Formula, Symmetry, System, Functional, Remark, Result, expt.
monoclinic Cd6S3Se2Te, Cm, -, PET-OMat-S (machine-learned potential), -, shear modulus (Hill average) 15.64 GPa; Young's modulus (Hill average) 42.12 GPa, -
rhombohedral Y2NP, R-3m, -1.6% [1-100] uniaxial strain, DFT (PBEsol), -, mean transverse strain 0.451 %, -
WMoS4, P-6m2, +1% uniaxial strain along [11-20], optB88-vdW, -, electron effective mass 0.72 electron masses, -
WSeTe, -, "ultrathin sheet, -1% in-plane uniaxial strain perpendicular to the shortest lattice vector", hybrid DFT (HSE06), -, computed smallest direct gap 1.931 eV, -
orthorhombic ordered Ta0.5Nb0.5P, Imm2, +1.5% [010] uniaxial strain, MACE-MPA-0+D3(BJ) (machine-learned potential), -, volume 15 Å³ per atom, -
hexagonal CaPt2Al9, P6/mmm, -, MACE-MPA-0 (machine-learned potential), -, volume 19 Å³ per atom, -
HfTiSe4, -, "sheet, +1% uniaxial strain along a shortest lattice vector", DFT (r2SCAN), -, electron affinity 5.4 eV, -
tetragonal GeBiSbSe4, I-4m2, P = 4.5 GPa, DFT (PBEsol), -, computed band gap 0.0 eV, -
monoclinic ordered MoS0.25Se1.75, Pm, +2% [100] uniaxial strain, r2SCAN+D3(BJ), -, longest distance from Mo to its first shell of neighbours 2.553 Å; mean transverse strain -0.395 %, -
cubic aluminium phosphide, Pa-3, -, MACE-MPA-0 (machine-learned potential), -, bulk modulus 83 GPa, AlP (F-43m): bulk modulus = 95 GPa
tetragonal ordered Cd0.5Zn0.5S, P-4m2, +2.25% biaxial (001) strain at constant perpendicular cell length, DFT (PBEsol), -, "energy relative to the unstrained cell 8.838 meV/atom; mean in-plane stress, positive in tension 3.011 GPa", -
cubic TiGe, F-43m, -, PET-OMat-S (machine-learned potential), doubtful: the cell is unstable against strain in DFT, elastic constant C11 55.49 GPa; elastic constant C12 62.21 GPa; elastic constant C44 -8.95 GPa, -